Computed values

AgAlS$_{2}$ [R$\bar{3}$m, No. 166] by r2SCAN meta-GGA → calculated direct band gap 2.574 eV; vs experimental value: AgAlS2 (chalcopyrite, I-42d): band gap 3.13 eV
SrH2PbO2BrCl [Cm] by r²SCANh → calculated direct band gap 4.463 eV
Ba$_{3}$BeN$_{2}$O [P4/mmm, No. 123] by r²SCANh → calculated direct band gap 1.446 eV
CsGeF$_{3}$ [R3c, No. 161] by GW (G0W0 from PBEsol) → calculated direct band gap 7.024 eV